atomic Cl adsorbed on TiN(111), with a full layer of O in the places of the next N, and H on one O in three (adsorbate surface density 1.08 × 10¹⁸ m⁻²) was studied in r²SCAN+rVV10 (remark: an idealized termination; a bond of the surface opens), where its minimum Cl-Ti distance between adsorbate Cl and surface Ti equals 2.22 Å.